DFT results

According to optB86b-vdW, Fe6PtPdNi4 (#99) has a density of states within about 0.4 eV of the Fermi energy of 0.832 states/eV per atom, a DOS spin polarization near EF of -43.35 % and a maximum local spin moment of 2.672 Bohr magnetons.
According to GGA-PBEsol, tellurium on the bismuth site (site 3 of 3) in Y4SbBi3 (#13) (16.7% Te substitution) has a density of states within about 0.4 eV of the Fermi energy of 0.229 states/eV per atom.
At the HSE level, As substituting for Au in β-Ti3Au (Pm-3n) (1 in 8) shows a density of states within about 0.4 eV of the Fermi energy of 0.562 states/eV per atom.
According to DFT-LDA, Bi substituting for Sb (next to 2 Y and 4 Zr) in Y2ZrSb3 (I4/mmm) (1 in 15) has a density of states within about 0.4 eV of the Fermi energy of 0.390 states/eV per atom.
At the GGA-PBEsol level, Ba3Cr2O8 (#166) shows a density of states within about 0.4 eV of the Fermi energy of 0.398 states/eV per atom, a DOS spin polarization near EF of 97.96 % and a maximum local spin moment of 0.699 Bohr magnetons.
According to GGA-PBEsol, neutral interstitial hydrogen in BaCuSi (#129) (24-atom host supercell) has a density of states within about 0.4 eV of the Fermi energy of 0.538 states/eV per atom.
At the WC level, Ru2PtAl3 (#65) shows a density of states within about 0.4 eV of the Fermi energy of 0.366 states/eV per atom.
At the r2SCAN+SOC level, a neutral Cu-on-Ge antisite in CaCu2GaGe (Imm2) (25-atom cell) shows a density of states within about 0.4 eV of the Fermi energy of 0.394 states/eV per atom.
At the HSE12 level, lithium on the copper site (site 2 of 3) in Co2NiCu3Al6 (#1) (1 of 9 replaced) shows a density of states within about 0.4 eV of the Fermi energy of 0.166 states/eV per atom, a DOS spin polarization near EF of -8.90 % and a maximum local spin moment of 1.565 Bohr magnetons.
At the MVS level, a neutral missing oxygen atom in MgCu6O8 (#225) (30-atom host supercell) shows a density of states within about 0.4 eV of the Fermi energy of 0.472 states/eV per atom.
According to GGA-PBEsol, La3Rh2In3 (#157) has a density of states within about 0.4 eV of the Fermi energy of 0.748 states/eV per atom.
According to DFT-LDA, ScHfAg (Pnma) has a density of states within about 0.4 eV of the Fermi energy of 1.019 states/eV per atom.
According to BEEF-vdW, Sr2AgGa (#38) has a density of states within about 0.4 eV of the Fermi energy of 0.800 states/eV per atom.
According to r2SCAN+rVV10, Mo substituting for Nb in CaNb2Ru3 (P4/mmm) (1 in 8) has a density of states within about 0.4 eV of the Fermi energy of 0.780 states/eV per atom.
According to r²SCAN, a neutral missing zinc atom (site 3 of 3) in Ba2Au3Zn4Sn (#115) (30-atom host supercell) has a density of states within about 0.4 eV of the Fermi energy of 0.484 states/eV per atom.
According to BEEF-vdW, zirconium on the niobium site in Nb2GaC MAX phase (#194) (1 of 16 replaced) has a density of states within about 0.4 eV of the Fermi energy of 0.409 states/eV per atom.
According to LAK, Rh4PtAl5 (P4/mmm) has a density of states within about 0.4 eV of the Fermi energy of 0.292 states/eV per atom.
According to GGA-PBEsol, Ti4CoAg (#123) has a density of states within about 0.4 eV of the Fermi energy of 0.761 states/eV per atom, a DOS spin polarization near EF of 0.84 % and a maximum local spin moment of 0.460 Bohr magnetons.
At the r²SCAN level, rhombohedral perovskite LaCuO3 shows a density of states within about 0.4 eV of the Fermi energy of 0.247 states/eV per atom.
According to OFR2, Al substituting for Fe (site 1 of 4) in Fe2Co3 (P3m1) (25% Al) has a density of states within about 0.4 eV of the Fermi energy of 1.263 states/eV per atom, a DOS spin polarization near EF of -30.67 %, a net spin magnetization integrated over the cell of 15.83 Bohr magnetons and a maximum local spin moment of 2.428 Bohr magnetons.
At the HSE level, Bi substituting for As in MoAs (P3m1) (1 in 18) shows a density of states within about 0.4 eV of the Fermi energy of 0.366 states/eV per atom.
At the HSE level, Ni2AuIn2 (#156) shows a density of states within about 0.4 eV of the Fermi energy of 0.391 states/eV per atom.
At the optB88-vdW level, SrPt4Ge12 (Im-3) shows a density of states within about 0.4 eV of the Fermi energy of 0.511 states/eV per atom.
According to GGA-PBEsol, a neutral Fe vacancy in quadruple perovskite YFe4Cu3O12 (Im-3) (40-atom cell) has a density of states within about 0.4 eV of the Fermi energy of 0.508 states/eV per atom, a DOS spin polarization near EF of -34.87 %, a net spin magnetization integrated over the cell of 11.97 Bohr magnetons and a maximum local spin moment of 1.567 Bohr magnetons.